TiIrHgAl (F-43m); PET-OMat-S (machine-learned potential); formation energy -0.33 eV/atom
BeZn<sub>3</sub>Te<sub>4</sub> (P-43m); r2SCAN meta-GGA; highest zone-centre vibration of the computed cell 410.0 cm⁻¹; energy of mixing from ZnTe and BeTe in the F-43m structure 12.46 meV/atom